gas-phase reaction SiCl(CH3)3 + CH3SH → SiCl(CH3)2(SCH3) + CH4 | ωB97X-D3(BJ) | reaction entropy at 298 K and 1 bar -14.0 J/(mol K) | zero-point contribution to the reaction enthalpy 4.0 kJ/mol
clean CoSi2(111) with the surface stacking sequence Si/Co/Si, C atom (bonded to H, 2 C and Pt; one of 3 alike) of intact adsorbed Pt(MeCp)Me3, adsorbate coverage of 0.91 per nm² | r2SCAN ΔSCF on r2SCAN+rVV10 geometries (remark: not checked against measurements) | core-level C 1s binding-energy shift (relative to C bonded to H, 2 C and Pt in gaseous Pt(MeCp)Me3, a mean over 3 such atoms, after adding the adsorbate-free surface's work function) -0.17 eV | initial-state part of the C 1s shift (relative to C bonded to H, 2 C and Pt in gaseous Pt(MeCp)Me3, a mean over 3 such atoms, after adding the adsorbate-free surface's work function) 1.89 eV | final-state (screening) part of the C 1s shift (relative to C bonded to H, 2 C and Pt in gaseous Pt(MeCp)Me3, a mean over 3 such atoms, after adding the adsorbate-free surface's work function) -2.06 eV
gas-phase reaction WBr3F2 + HF → WBr2F3 + HBr | PW6B95-D3(BJ)//ωB97X-D3(BJ) (remark: the same calculation in ωB97M-V missed its lab check on activation energies; the saddle lies below the separated products; strong spin-orbit coupling is left out) | activation enthalpy at 298 K (from separated reactants, doublet path) -13.6 kJ/mol
Ca at the Σ5 (310)[001] symmetric tilt grain boundary in fcc Cu, one solute atom per 0.81 nm² | r2SCAN (remark: only its sign was checked against measurements) | Rice-Wang change in the work of separation per solute atom (negative if embrittling) (solute at its most stable site on either fracture surface) -0.96 eV | change in the work of separation per area (solute at its most stable site on either fracture surface) -0.19 J/m²
solid Cr(C6H9)(C5H5)(CO)2 (C6H9 has SMILES C1=CCCC[CH-]1), P21/c molecular crystal with 4 formula units in the primitive unit cell | rev-vdW-DF2 (remark: this method missed its lab check on differences between like compounds; this functional's sublimation energies depend on the pseudopotentials) | static sublimation energy (no vibrations) 105.9 kJ/mol | sublimation enthalpy at 298 K 100.6 kJ/mol | energy to separate the crystal into unrelaxed molecules 107.5 kJ/mol | energy change of a free molecule on relaxing from its shape in the crystal -1.6 kJ/mol
amorphous-phase InGaZnO4, In atom (neighbours O at 2.09, 2.15, 2.18, 2.20, 2.23 and 2.30 Å; nearest metal Ga at 3.01 Å; 2.77 Å from the defect) at interstitial H (charge +1; as a hydroxyl; nearest metals Ga at 2.5 Å, Ga at 2.5 Å, In at 2.8 Å, In at 2.8 Å and Ga at 3.2 Å) | HSE06 on r2SCAN geometries (remark: such values missed their lab check, which had only other elements; a learned potential made the glass; includes a lasting rearrangement of the glass; the sign means little, as η is near 1) | quadrupole coupling C_Q of ¹¹⁵In -118 MHz | field-gradient asymmetry η 0.97
Si/Ti-terminated Ti5Si3(0001) with adsorbed SiI3OCH(CH3)2 | detailed balance with unit sticking on rev-vdW-DF2 (remark: this method missed its lab check on binding energies; the program warned about an electronic state; an adsorbate has partly split) | log10 of the desorption rate constant in s⁻¹ (200 °C) -16.0 | log10 of the desorption rate constant in s⁻¹ (300 °C) -9.9 | log10 of the desorption rate constant in s⁻¹ (400 °C) -5.8
non-crystalline In–Ga–Zn oxide with [In]:[Ga]:[Zn] = 1:4:1, In atom (bonded to 5 O at 2.08 to 2.20 Å), melt-quench model no. 3, without defects | r2SCAN (remark: such values missed their lab check, which had only other elements; a learned potential made the glass) | quadrupole coupling C_Q of ¹¹⁵In 237 MHz | field-gradient asymmetry η 0.74
tetragonal ZrSiO4 (I41/amd), nearest-neighbor V_O–V_O pair, charge +1, spin 1/2, about C2v symmetry, nucleus: Si with 4 O at 1.63 to 1.65 Å, 5.47 Å from the atom with the most spin, mean of 2 alike | HSE06 (remark: the isotropic part lacks core polarization) | principal ²⁹Si hyperfine value (smallest in size) -10.8 MHz | principal ²⁹Si hyperfine value (middle in size) -10.9 MHz | principal ²⁹Si hyperfine value (largest in size) -12.2 MHz
HCO adsorbed on Mo(110) precovered with 2.3 acac per nm², 1.75 nm² cell, acac: acetylacetonate | rev-vdW-DF2 (remark: this method missed its lab check on clean surfaces; the layer rearranges into a higher form than its reference, and a lower one may exist; the layer has a lower arrangement that the search missed) | formation energy (against CH4(g), H2O(g) and H2(g)) 0.56 eV
Sc(N(CH3)2)3(g) + NH2(g) → Sc(CH3NCH2)(N(CH3)2)2(g) + NH3(g) | PBE0-D3(BJ)//ωB97X-D3(BJ) (remark: the same calculation in ωB97M-V missed its lab check on activation energies; the saddle lies below the separated products) | activation enthalpy at 298 K (from separated reactants, doublet path) -135.7 kJ/mol
AlN(0001) slab with three F adatoms per four first-layer Al atoms, C atom (bonded to N and Al of the surface) of reacted CF2 (split into C (on Al and N) and 2 × F (on Al)), adsorbate coverage of 1.00 per nm² | r2SCAN ΔSCF on r2SCAN+rVV10 geometries (remark: not checked against measurements; the slab has an unscreened polarization field; other products may be lower) | initial-state part of the C 1s shift (relative to C bonded to 2 F in gaseous CF2) -2.16 eV
amorphous In-Ga-Zn oxide (In:Ga:Zn = 3:2:1), O atom (bonded to 2 In and 2 Zn at 1.97 to 2.21 Å), defect-free, quenched sample 3 | HSE06 on r2SCAN geometries (remark: such values missed their lab check; a learned potential made the glass) | quadrupole coupling C_Q of ¹⁷O 3.17 MHz
cubic SiC (F-43m), Si-site Be at the 90° C-core Shockley partial, Burgers vector 1/6⟨112⟩, line along ⟨110⟩, glide plane (111), core structure: glide set, with the double-period reconstruction, one defect per 12.3 Å of line | r2SCAN (remark: not checked against measurements) | transition level above the bulk valence band (0/-1, at the core) 0.81 eV | transition level above the bulk valence band (-1/-2, at the core) 1.67 eV | transition level above the bulk valence band (0/-1, in the bulk) 0.18 eV | transition level above the bulk valence band (-1/-2, in the bulk) 0.92 eV
amorphous Ga-Zn oxide (Ga:Zn = 1:1), Ga atom (bonded to 4 O; 3.80 Å from the defect) at an O vacancy with one H 3.9 Å away (charge -1; as H on metal; the missing O was bonded to 3 Ga; the metals nearest to the vacant site are Ga at 1.3 Å, Ga at 1.5 Å, Zn at 1.8 Å, Zn at 3.2 Å and Zn at 3.3 Å) | r2SCAN (remark: such values missed their lab check; a learned potential made the glass; metals trap two of the electrons) | quadrupole coupling C_Q of ⁷¹Ga 18.4 MHz | field-gradient asymmetry η 0.45
TS of the addition channel leading to V(BCl2O)Cl4 in the gas-phase reaction of VOCl3 with BCl3, singlet pathway, elementary step 2 of 2 | ωB97X-D3(BJ) | B-Cl distance (bond that the reaction breaks) 2.28 Å | B-Cl Mayer bond order (bond that the reaction breaks) 0.40 | V-Cl distance (bond that the reaction forms) 2.31 Å | V-Cl Mayer bond order (bond that the reaction forms) 0.89 | B-O distance (bond that the reaction forms) 1.42 Å | B-O Mayer bond order (bond that the reaction forms) 0.97
adsorbate-free β-Ga2O3(010), F atom (in F5W; bonded to W; F-W 1.87 Å; one of 2 alike) of reacted WF6 (split into F5W (on Ga and O) and F (on Ga)), adsorbate coverage of 0.73 per nm² | PBEsol ΔSCF on r2SCAN+rVV10 geometries (remark: not checked against measurements; the surface is metastable, as it has a lower form; other products may be lower) | core-level F 1s binding-energy shift (relative to F bonded to W in gaseous WF6) -2.29 eV
amorphous In-Zn mixed oxide with a molar In-to-Zn ratio of 1:3, In atom (neighbours O at 2.08, 2.15, 2.24 and 2.31 Å; H at 1.76 Å; nearest metal Zn at 2.95 Å; 1.76 Å from the defect) at interstitial H (charge -1; as H on metal; nearest metals In at 1.8 Å, Zn at 2.5 Å, Zn at 2.6 Å, Zn at 2.7 Å and Zn at 3.2 Å) | HSE06 ΔSCF on r2SCAN geometries (remark: not checked against measurements; a learned potential made the glass; usually not the lowest form at this charge; without the cell's charged background, about 0.2 eV higher per unit of positive charge) | core-level In 3d binding-energy shift (relative to its element's mean in the defect-free film) -0.31 eV
HI adsorbed on the Ru(0001) surface precovered with 6.9 × 10^14 Cl atoms/cm², slab area 1.02 × 10⁻¹⁴ cm² per cell | rev-vdW-DF2 (remark: this method missed its lab check on clean surfaces; an adsorbed state may be short-lived) | change in adsorption energy from the clean surface (positive if weaker) 0.48 eV
bare (111)-oriented aluminum surface, Cl atom (in Cl5Si2; bonded to Si, and to Al of the surface) of reacted Si2Cl6 (split into Cl5Si2 (on Al) and Cl (on Al)), adsorbate coverage of 0.91 per nm² | r2SCAN ΔSCF on r2SCAN+rVV10 geometries (remark: not checked against measurements; other products may be lower) | core-level Cl 2p3/2 binding-energy shift (relative to Cl bonded to Si in gaseous Si2Cl6, after adding the adsorbate-free surface's work function) -2.98 eV | initial-state part of the Cl 2p3/2 shift (relative to Cl bonded to Si in gaseous Si2Cl6, after adding the adsorbate-free surface's work function) -0.43 eV | final-state (screening) part of the Cl 2p3/2 shift (relative to Cl bonded to Si in gaseous Si2Cl6, after adding the adsorbate-free surface's work function) -2.55 eV
amorphous Al2O3 surface with 7.2 OH groups per nm², band of the O-H stretch of hydrogen-bonded OH bonded to two Al (the lower in wavenumber of 2 such; one mode per cell) at the reacting site after the step O-H* + HfCl4 → O-HfCl3* + HCl, computational cell 1.1 nm² in area | PBEsol (remark: not checked against measurements; one small patch, and a learned potential made the glass; other bonds also changed, which the equation doesn't show; the product may have lower forms) | infrared intensity (per cell, field normal to the surface) 0.1 km/mol
slab model of the monoclinic Hf0.5Zr0.5O2 (001) surface (P21/c, free-standing, 6 cation layers), Hf and Zr in alternate planes, 2×1 cell, bare, doped with 2 Sc for Hf and 1 O vacancy per 53 Å² cell, dopants in the outermost cation layer at the face with the lower vacuum level before doping | one-shot HSE06 on r2SCAN+rVV10 orbitals and geometries (remark: not checked against measurements; the k-mesh can miss a band edge) | ionisation energy (face with the higher vacuum level before doping) 8.86 eV | ionisation energy (face with the lower vacuum level before doping) 8.15 eV | electron affinity (face with the higher vacuum level before doping) 3.25 eV | electron affinity (face with the lower vacuum level before doping) 2.55 eV | calculated band gap (counting any surface states) 5.60 eV
first transition state in the aqueous cleavage of the Si-Si bond of SiHF2-SiH3 (a cluster model of silicon) by F⁻ with NH4⁺, 3 further explicit waters, etchant at 1 mol/L, its parts already together, associative path; at this point: Si-F forms and Si-O forms | B3LYP-D4/C-PCM | Si-Si distance (bond to the leaving group) 2.345 Å | magnitude of the imaginary frequency 119 cm-1
monolayer ZrS2 on a polar monolayer of α-In2Se3-type Ga2Se3, 1×1 on 1×1 cells, the polar layer strained to fit, the polar layer's dipole towards ZrS2, which lies on its fourfold side | optB86b-vdW (remark: not checked against measurements; rough, as the gap is nearly or fully closed) | electrostatic potential step (vacuum above minus below) 0.347 V